DFT results

Within DFT (PBEsol), La2Ni3PtSi3Ge (space group P-4m2, no. 115) is found to have a volume of 16.4 A^3/atom.

Within r2SCAN+SOC, TiRh2 (space group Cmmm) is found to have a DOS within ~0.2 eV of E_F of 0.655 states/eV per atom.

Pb4Sn4Se2Te3S3 (space group Pm, no. 6) was studied in DFT (PBEsol), where its mean bond length at the Te site for 6-fold coordination equals 3.114 Å and its mean bond length at the S site for 6-fold coordination equals 3.064 Å.

Within hybrid DFT (HSE06), a neutral Pd vacancy defect (11-fold site) in SrPd6Si4 (space group P-6m2, no. 187) (33 atoms/cell) is found to have a DOS within ~0.4 eV of E_F of 0.305 states/eV per atom.

Within r2SCAN+rVV10, the (100) surface of BaIrNiAs2 (space group I-4m2) (4.0 Å film) is found to have a γ_surf of 0.96 J/m^2.

A Mo substitutional on Si (site 1 of 3) in barium silicide (space group Pnma, no. 62) (substituted fraction x = 1/16) was studied in DFT (PBEsol) (remark: doubtful), where its net spin magnetization integrated over the cell equals 1.982 μ_B.

Within MACE-MPA-0 (machine-learned potential), Lu6Zn5Si (space group Cmmm, no. 65) is found to have a compression modulus of 65 GPa.

Within hybrid DFT (HSE06), the (110) facet of TiIrZn2 (space group F-43m, no. 216) (slab thickness = 6.5 Å) (remark: doubtful: the cell's symmetry or starting geometry may have kept it from a lower structure) is found to have a work function φ of 4.51 eV.